HSE06 hybrid DFT predicts that Na₂TiWO₆ in R3 has a computed minimum direct energy gap of 5.38 eV and a density of 5.07 g/cm^3. r2SCAN meta-GGA gives Na2Ge2O5 in P4/nmm an average volume per atom of 12.1 Å3/atom. r2SCAN+rVV10 gives KIrAs in P4/nmm a net magnetic moment μ of 0.00 Bohr magnetons per atom. r2SCAN+rVV10 predicts that RhPoBr in C2/m has a density of 8.39 g/cm^3, an energy above the lowest-energy combination of other phases of -37 meV atom⁻¹ and a cohesive energy per atom of 3.67 eV/atom. rev-vdW-DF2 predicts that MgBeBr4 in C2/m has a ΔH_f of -1.26 eV/atom. HSE06, on the structure from r2SCAN+rVV10, of the electrons alone, at long wavelengths gives RbBr₃ in R-3m a refractive index n (HSE06) of 1.929 and a birefringence at the HSE06 level of 0.788. r2SCAN+rVV10 gives BaSrTh₂N₄ in R-3m (remark: without LO-TO splitting) a highest Γ-point phonon frequency of 503 cm^-1. r2SCAN meta-GGA predicts that TcSn₂ in I4/m has an average volume per atom of 20.0 Å3/atom.